{"formula": "interface-adjacent O interstitial in the Al2O3/Al0.25Ga0.75N(0001) heterostructure", "case": "5.4 Å into the Al0.25Ga0.75N from interface 2, the N face, (000-1), of Al0.25Ga0.75N against Al2O3, bonded to 2 Al + 2 Ga at charge +2, bonded to 2 Al + 1 N at charge 0", "xc": "TASK", "remark": "one site in one model; includes a wider rearrangement of the stack; the defect moves or rebonds away from this site; the same calculation in HSE06 missed its lab check", "ε(+2/0) − E_VBM, Al0.25Ga0.75N [eV]": 0.97}
{"formula": "a Ga vacancy near the interface of SiO2 on the polar faces of Al0.25Ga0.75N", "case": "5.8 Å into the Al0.25Ga0.75N from interface 1, the metal face, (0001), of Al0.25Ga0.75N against SiO2, at a site bonded to 4 N", "xc": "r²SCAN", "remark": "one site in one model; a broken-symmetry spin state; the same calculation in HSE06 missed its lab check", "ε(0/-1) − E_VBM, Al0.25Ga0.75N [eV]": 0.55}